Calculated properties

formula  symmetry  case  method  remark  result
AlLaMgNi  No. 36  -  r2SCAN-L  doubtful: it includes the strain energy of another functional's geometry  E_form -0.42 eV/atom
GaMgS4Y  No. 74  point defect Mg_Ga^{×}, 28 atoms per supercell  SCAN  -  calculated widest gap in the density of states around EF 1.155 eV; calculated E_LUMO − E_HOMO 0.000 eV